[a tunnelling model on r2SCAN (our DFT code, on VASP's structure)] S-on-Si defect in atomic layer 2 (site 1, next to 4 Si atoms) of the Si/amorphous Ti0.50Si0.50 junction, sample 14: log base 10 of the area-specific contact resistance in Ω cm² = -9.27
[a tunnelling model on r2SCAN (our DFT code, unrelaxed)] B-on-Si defect in atomic layer 3 (site 1, next to 4 Si atoms) of the Si/amorphous Ti0.50Si0.50 junction, sample 22: log base 10 of the area-specific contact resistance in Ω cm² = -9.42
[a tunnelling model on r2SCAN (VASP, relaxed)] B-for-Si substitution in layer 4 of a-Ti0.50(Si,Ge)0.50/Si0.5Ge0.5 interface sample 1 (site 1, NN: 2 Ge + 2 Si): log base 10 of the area-specific contact resistance in Ω cm² = -9.39
[a tunnelling model on r2SCAN (VASP, relaxed)] In-on-Si defect in atomic layer 3 (site 2, next to 4 Si atoms) of the Si/amorphous Ti0.33Si0.67 junction, sample 3: log base 10 of the area-specific contact resistance in Ω cm² = -9.18
[a tunnelling model on r2SCAN (VASP, relaxed)] C_Si in the film at the a-Ti0.50Si0.50/Si interface (sample 11, site 1, neighbors: 6 Ti, 2 Si): log base 10 of the area-specific contact resistance in Ω cm² = -9.21
[a tunnelling model on r2SCAN (our DFT code, unrelaxed)] Si/amorphous Ti0.50Si0.50 interface (sample 26) with As in place of Si at site 2 of layer 2 (neighboring atoms: 1 Ti and 4 Si): log base 10 of the area-specific contact resistance in Ω cm² = -9.44
[a tunnelling model on r2SCAN (VASP, relaxed)] Al-on-Si defect in atomic layer 2 (site 1, next to 4 Si atoms) of the Si/amorphous Ti0.50Si0.50 junction, wide sample 6: log base 10 of the area-specific contact resistance in Ω cm² = -9.05
[a tunnelling model on HSE06 + spin-orbit coupling] Ga_Si in layer 1 of the a-Ti0.50(Si,Ge)0.50/Si0.5Ge0.5 contact (wide sample 9, site 2, coordination: 1 Ti, 1 Ge, 3 Si): log base 10 of the area-specific contact resistance in Ω cm² = -9.00
[a tunnelling model on r2SCAN (VASP, relaxed)] substitutional P on Ge site 1 of plane 2, with 2 Ge and 2 Si nearest neighbors, in sample 2 of an amorphous Ti0.50(Si,Ge)0.50 contact to Si0.5Ge0.5: log base 10 of the area-specific contact resistance in Ω cm² = -9.29
[a tunnelling model on HSE06 + spin-orbit coupling] As-on-Si defect in atomic layer 2 (site 1, next to 4 Si atoms) of the Si/amorphous Ni0.50Si0.50 junction, sample 3: log base 10 of the area-specific contact resistance in Ω cm² = -9.22
[a tunnelling model on r2SCAN (VASP, relaxed)] Al_Si in the film at the a-Ti0.33(Si,Ge)0.67/Si0.5Ge0.5 interface (sample 4, site 7, neighbors: 4 Ti, 2 Ge, 2 Si): log base 10 of the area-specific contact resistance in Ω cm² = -8.88
[a tunnelling model on HSE06 (our DFT code, unrelaxed)] P-on-Si defect in atomic layer 2 (site 4, next to 4 Si atoms) of the Si/amorphous Pt0.50Si0.50 junction, sample 2: log base 10 of the area-specific contact resistance in Ω cm² = -9.16